{"formula": "Si(100)-(2×1), with one H on each dimer atom", "case": "reaction Si-H* + SiMe3(NC4H8) → Si-SiMe3* + pyrrolidine (ligand exchange on a hydrogen-ended surface), 1.18 nm² cell", "xc": "r2SCAN+rVV10", "remark": "not checked against measurements", "transition-state energy relative to the adsorbed state [eV]": 1.20, "apparent barrier referenced to separated reactants [eV]": 0.70, "ΔE‡_rev (adsorbed products) [eV]": 0.91, "energetic span of the reaction path, desorption included (largest rise from any state to a later one) [eV]": 1.20}
{"formula": "SiOCH model surface of methylated a-SiO2 (2.8 Si-CH3/nm², 1.4 OH/nm²)", "case": "reaction O-H* + B2H6 → O-BH2* + BH3* + H2 (with further changes of bonds), surface cell area 1.45 nm²", "xc": "rev-vdW-DF2//r2SCAN+rVV10", "remark": "r2SCAN+rVV10 missed its lab check on barriers; one patch of a glass that a learned potential made; other bonds change too; the slab may have a lower form", "ΔE‡ (from the adsorbed state) [eV]": 1.13, "transition-state energy referenced to the reactants at infinite separation [eV]": 0.73}